amorphous-phase InGaZnO₄, O atom (bonded to 2 In and 1 Ga; 2.59 Å from the defect) at interstitial H (charge -1; as a hydroxyl; nearest metals Zn at 2.4 Å, Ga at 2.6 Å, In at 2.6 Å, In at 2.9 Å and Zn at 3.2 Å) by r2SCAN (remark: such values missed their lab check; a learned potential made the glass; it may ionize in a larger cell; metals trap two of the electrons, and in HSE06 such forms are almost never as stable as charge +1; includes a lasting rearrangement of the glass) -> ¹⁷O NMR quadrupolar coupling parameter C_Q 2.72 MHz, ηQ 0.79
amorphous 2:1:2 indium-gallium-zinc oxide, O atom (bonded to 3 In and 1 Zn; 2.00 Å from the defect) at interstitial H (charge -1; as a hydroxyl; nearest metals Zn at 2.6 Å, In at 2.7 Å, In at 2.7 Å, Zn at 2.9 Å and In at 2.9 Å) by HSE06 on r²SCAN geometries (remark: such values missed their lab check; a learned potential made the glass; it may ionize in a larger cell; metals trap two of the electrons, and in HSE06 such forms are almost never as stable as charge +1) -> ¹⁷O NMR quadrupolar coupling parameter C_Q -3.06 MHz